Computed values

compound; space group; case; theory; remark; result
c-silicon; -; (Sn_Si–C_i) defect complex, charge +1, Cs symmetry, local vibrational mode: the highest of 2; RPBE at r²SCAN's lattice; -; harmonic wavenumber (64-site cell, one k-point) 989 cm-1
reaction Mo(N(CH3)2)4(g) + 8/3 SiH4(g) → Mo(s) + 8/3 SiH3N(CH3)2(g) + 2/3 N2(g) + 8/3 CH4(g); -; -; RPBE//rev-vdW-DF2; this method missed its lab check, putting depositions too far uphill; "electronic reaction energy -4.18 eV; reaction free energy with each gas at 1 bar (200 °C) -5.85 eV; reaction free energy with each gas at 1 bar (300 °C) -6.22 eV; reaction free energy with each gas at 1 bar (400 °C) -6.57 eV"
bare TiN(100); -; "reaction C4H12NSi* + H2 → C4H13NSi + H* at a full inhibitor layer of bis(dimethylamino)dimethylsilane (bound by SiMe2(NMe2)2 → SiC4H12N* + C2H6N*; 1.1 per nm²), 1.78 nm² cell, gas at 10 Pa"; transition-state theory on r²SCAN+rVV10; "this method missed its lab check on layers' densities and losses; its electronic state is in doubt; other bonds change too"; "log10 of the net rate per site in s⁻¹, ignoring competing reactions (150 °C) -25.6; log10 of the net rate per site in s⁻¹, ignoring competing reactions (250 °C) -20.1; log10 of the net rate per site in s⁻¹, ignoring competing reactions (350 °C) -16.4; log10 of the net rate per site in s⁻¹, ignoring competing reactions (450 °C) -13.7"
Al(N(CH3)2)3 + CoCl2 → Al(N(CH3)2)3Cl + CoCl (all species adsorbed, CoAl(110), Al/Co termination); -; -; optB88-vdW//rev-vdW-DF2; "this method puts whole depositions too far uphill; the program warned about an electronic state"; reaction energy (each species adsorbed separately) 0.02 eV
gas-phase negative ion formation via e⁻ + CrBr4 → CrBr3 + Br⁻; -; -; r²SCAN-D4//ωB97X-D3(BJ); not checked against measurements; thermochemical threshold energy at 0 K -0.91 eV
gaseous ZnBr2; -; name: zinc dibromide; ωB97M-V//ωB97X-D3(BJ); -; "Br 4p share of the orbital emptied by vertical ionization 98 %; root-mean-square radius of the orbital emptied by vertical ionization 2.5 Å"
the gas-phase reaction Mo(C6H6)(CO)3 → Mo(C6H6)(CO)2 + CO; -; -; a collision-limit estimate on ωB97M(2)//PBE0-D3(BJ); not checked against measurements; "log10 of an upper bound on the high-pressure rate constant in s⁻¹ (200 °C) -5.4; log10 of an upper bound on the high-pressure rate constant in s⁻¹ (300 °C) -1.3; log10 of an upper bound on the high-pressure rate constant in s⁻¹ (400 °C) 1.6"
amorphous ternary oxide containing indium and gallium in a mole ratio of 2 to 1; -; "In atom (bonded to 6 O; to 5 O without the defect; 3.36 Å from the defect) at an O vacancy (charge 0; the missing O was bonded to 1 In and 2 Ga; nearest metals In at 1.7 Å, Ga at 1.8 Å, Ga at 2.5 Å, Ga at 3.3 Å and In at 3.4 Å)"; DFT-r2SCAN; "such values missed their lab check, which had only other elements; a learned potential made the glass; includes a lasting rearrangement of the glass"; "quadrupole coupling C_Q of ¹¹⁵In -239 MHz; field-gradient asymmetry η 0.76"
gas-phase dissociative electron attachment e⁻ + SnCl2(OEt) → SnCl2 + OEt⁻; -; -; r²SCAN-D4//ωB97X-D3(BJ); not checked against measurements; thermochemical threshold energy at 0 K -0.16 eV
gaseous W(PF3)2⁺; -; quartet, cation of: bis(trifluorophosphine)tungsten; ωB97M-V//ωB97X-D3(BJ); "the doublet is spin-contaminated, so the true gap may differ much; a ground state's spin is unsure"; electronic energy of the doublet relative to the quartet 0.57 eV
dissociation of LaCl3(PH3)⁺ into LaCl3⁺ and PH3 in the gas phase; -; -; ωB97M-V//ωB97X-D3(BJ); not checked against measurements; dissociation energy at 0 K 1.46 eV
interstitial oxygen in amorphous indium zinc oxide (In:Zn = 1:5); -; at a site where it rests at charge 0 as a peroxide ion, with O bonded to Zn at 1.99 Å, In at 2.21 Å, and O bonded to Zn at 2.03 Å, In at 2.20 Å, In at 2.47 Å; HSE06 (relaxed in HSE06); "a learned potential made the glass; not checked against measurements, and a related check on crystals missed; one site in one model; includes a lasting rearrangement of the glass"; "transition level below conduction band (0/-1) 0.34 eV; transition level below conduction band (-1/-2) 1.12 eV; transition level above valence band (0/-1) 1.80 eV; transition level above valence band (-1/-2) 1.02 eV"
an isolated pair of neutral B and La atoms; -; lowest electronic state found, relative to the separate atoms; scalar-relativistic PBE0; not checked against measurements; "interaction energy (0.45 Å apart) 804.4 eV; interaction energy (0.5 Å apart) 599.9 eV; interaction energy (0.6 Å apart) 344.9 eV; interaction energy (0.7 Å apart) 209.3 eV; interaction energy (0.8 Å apart) 132.8 eV; interaction energy (0.9 Å apart) 85.63 eV"
zinc-blende AlP; F-43m; Ti on Al's site, charge +1, no free-carrier scattering, 1e20 defects/cm³; PBEsol (partly with r²SCAN force constants) + T-matrix and Boltzmann transport; "the same calculation in r2SCAN missed its lab check on dopants that give free carriers; the defect's scattering is probably a little low"; "lattice thermal conductivity at 200 K 69.8 W/(m K); lattice thermal conductivity at 400 K 36.8 W/(m K); lattice thermal conductivity at 600 K 25.3 W/(m K)"
bare (111) facet of Cu2O; -; reaction Cu* + Hacnac(g) → Cu vacancy holding 1 H + Cu(acnac)(g) (acnac = 4-iminopent-2-en-2-olate) at a top Cu atom (originally bonded to 1 O), 1.24 nm² surface cell; RPBE//r²SCAN+rVV10; "r2SCAN+rVV10 missed its lab check on which materials etch; its electronic state is in doubt"; overall reaction energy per atom removed 0.98 eV
aminated monoclinic HfO2(001), with 3.8 bridging NH2 and 3.8 bridging OH per nm²; -; "surface N atom (bonded to H and 2 Hf, and to Si of the adsorbate; level with the adsorbate-free surface's top heavy atom) beside the adsorbed product of the step N-H* + SiMe3(NMe2) → N-SiMe3* + HNMe2, coverage 0.95 per nm²"; r²SCAN+rVV10; "the surface is metastable, as it has a lower form; the product may have lower forms"; "bond length N-H 1.02 Å; shortest bond length N-Hf 2.20 Å; longest bond length N-Hf 2.30 Å; bond length N-Si (to the adsorbate) 1.75 Å"
bare TiSi2 (C54) (001); -; "reaction Ru(tmm)(CO)3 → Ru(tmm)(CO)2* + CO* (Ru(tmm)(CO)3 = tricarbonyl(trimethylenemethane)ruthenium) at a full inhibitor layer of trimethoxy(propyl)silane (bound by Si(nPr)(OMe)3 → SiC5H13O2* + CH3O*; 1.3 per nm²), 1.57 nm² supercell"; optB88-vdW//r²SCAN+rVV10; "not checked against measurements; the inhibitors move aside, over an unknown barrier; the slab has a lower form; the top may be a constrained point on the way into the layer"; "transition-state energy (relative to the separated reactants) -0.55 eV; shift of the transition-state energy by the inhibitor (inhibited less uninhibited surface, each at its best site) 1.64 eV"
dissociative ionization of gaseous SbO2 into SbO + O⁺ + 2 e⁻ by electron impact; -; -; PBE0-D3(BJ)//ωB97X-D3(BJ); not checked against measurements; thermochemical threshold energy at 0 K 16.87 eV
neutral Ar atom interacting with a neutral Sb atom in vacuum; -; lowest electronic state found, relative to the separated-atom limit; scalar-relativistic PBE0; not checked against measurements; "interaction energy (1.2 Å apart) 77.09 eV; interaction energy (1.3 Å apart) 53.28 eV; interaction energy (1.4 Å apart) 36.68 eV; interaction energy (1.5 Å apart) 25.25 eV; interaction energy (1.6 Å apart) 17.46 eV; interaction energy (1.8 Å apart) 8.598 eV"
gas-phase ligand exchange Sc(MeCp)3 + AlH3 → ScH(MeCp)2 + AlH2(MeCp); -; -; PBE0-D3(BJ)//ωB97X-D3(BJ); not checked against measurements; reaction enthalpy at 298 K 17.8 kJ/mol
Σ43 (335)[1-10] symmetric tilt grain boundary in CsCl-type NiAl; -; -; DFT-r2SCAN; "a lower structure may exist; may depend on the cell's size"; "shortest Al-Al distance 2.63 Å; shortest Al-Ni distance 2.26 Å; shortest Ni-Ni distance 2.36 Å"
single Cu adatom on one layer of pseudomorphic Nb on W(110); -; -; RPBE; "not checked against measurements; the added element's arrangement is assumed"; hopping diffusion barrier in the easiest direction 0.213 eV
wurtzite aluminum nitride; No. 186; (C_N–Va_N) defect complex, Q = -1, S = 1/2, point group ~Cs; DD-PBE0 on HSE06 geometries; -; "net spin on all the Al atoms 0.72 electrons; net spin on all the C atoms 0.00 electrons; net spin on all the N atoms 0.28 electrons"
solid Mo(C5H4tBu)2(S2); -; molecular crystal, space group P21/c, 4 formula units per primitive cell; r²SCAN+rVV10//rev-vdW-DF2; the same calculation in rev-vdW-DF2 missed its lab check on differences between like compounds; "static sublimation energy (no vibrations) 148.6 kJ/mol; sublimation enthalpy at 298 K (estimated as the static energy minus 2RT) 143.7 kJ/mol"